DFT results

B₂MgO₄ in #87 by r2SCAN => mass per unit volume 2.777 g/cc, ⟨d_NN⟩ 1.558 Å, lattice parameter a 5.689 Å, lattice parameter c 4.061 Å, average nearest-neighbor distance at the 2-coordinate O site 1.483 Å
HgPbTe₂ (mercury lead telluride) in #115 by vdW-DF-cx => mean atomic volume 40.8 A^3/atom
cubic GeMg₂ by PET-OMat-S (machine-learned potential) (remark: without LO-TO splitting) => top zone-centre optical mode 249 cm⁻¹
CuOF in C2/m by HSE06 => net spin moment 0.33 μB per atom
La₄NiPdN₄ (lanthanum nickel palladium nitride) in #65 by LDA (remark: doubtful: it includes the strain energy of another functional's geometry) => ΔE_f -1.37 eV atom⁻¹
CoCuInSb (cobalt copper indium antimonide) in #10, uniaxial [010] strain of +1.6%, laterally clamped by WC => calculated E_gap 0.00 eV
intermetallic NbAg₄ in #12 by PBEsol => mean density of states in a window of roughly ±0.4 eV centred on E_F 0.807 states/eV per atom, VRH shear modulus G 37.43 GPa, Young's modulus (Voigt–Reuss–Hill average) 103.3 GPa, highest Gamma-point phonon wavenumber of the calculated cell 196.2 cm⁻¹, Poisson's ratio ν_H in the Hill approximation 0.379, polycrystalline longitudinal elastic wave velocity v_l 4.301 km/s
intermetallic W₃Pd₂ in #139, +3% biaxial (110) strain at constant perpendicular cell length by r2SCAN+SOC => mean density of states in a window of roughly ±0.2 eV centred on E_F 0.745 states/eV per atom